First-principles data

compound, system, theory, remark, ΔE vs. F(ads) [eV]
subsurface interstitial F under the Co/Si-terminated CoSi2(110) surface, "the most weakly bound atom of an adsorbed layer of 4.9 F atoms/nm² (4 per cell), with the others left on the surface, most stable site 2.15 to 4.3 Å deep", rev-vdW-DF2, "this method missed its lab check on pure metals; metastable, as a structure with another adatom moved lies lower", 3.24
F at a subsurface interstitial site of Al-terminated RuAl(100), "F coverage 5.6 atoms/nm² (4 per cell), most weakly bound atom at its most stable subsurface site within 2.15 Å of the surface, the rest staying adsorbed", BEEF-vdW on rescaled rev-vdW-DF2 geometries, "the same calculation in rev-vdW-DF2 missed its lab check on pure metals; metastable, as a structure with another adatom moved lies lower; reference state: has an imaginary mode, so a lower structure may lie near", 5.13
F at a subsurface interstitial site of Sc-terminated ScSi(010), "axes c < a < b, the most weakly bound atom of an adsorbed layer of 10.3 F atoms/nm² (6 per cell), with the others left on the surface, most stable site 2.15 to 4.3 Å deep", BEEF-vdW on rescaled rev-vdW-DF2 geometries, the same calculation in rev-vdW-DF2 missed its lab check on pure metals, 1.25
Ru/Si-terminated CsCl-type RuSi(110) slab with F in a subsurface interstitial position, "adsorbate density 9.6 F nm⁻² (7/cell), lowest-energy position of the weakest-bound atom for depths from 2.15 to 4.3 Å, remaining adsorbates on the surface", rev-vdW-DF2, "this method missed its lab check on pure metals; reference state: metastable, as a structure with another adatom moved lies lower", 3.55